{"compound": "HgCdBe2Te4", "space_group": "I-4, No. 82", "system": "neutral vacancy on the mercury sublattice, 40-atom cell", "method": "SCAN", "theoretical largest gap near EF [eV]": 1.456, "theoretical highest occupied to lowest unoccupied eigenvalue gap [eV]": 0.000}
{"compound": "Al2Zr5HfN2", "space_group": "Amm2, No. 38", "method": "r2SCAN", "ρ [g/cm3]": 6.855, "nearest-neighbor distance averaged over all atoms [Å]": 2.390, "a-axis length [Å]": 8.937, "lattice parameter b [Å]": 3.364, "c lattice constant [Å]": 11.55, "average distance from Hf to its 2 nearest neighbors [Å]": 2.270}